First-principles data

DFT (r2SCAN) predicts that Tl2S2Te (space group #36) has a formation energy from the elements of -0.29 eV/atom.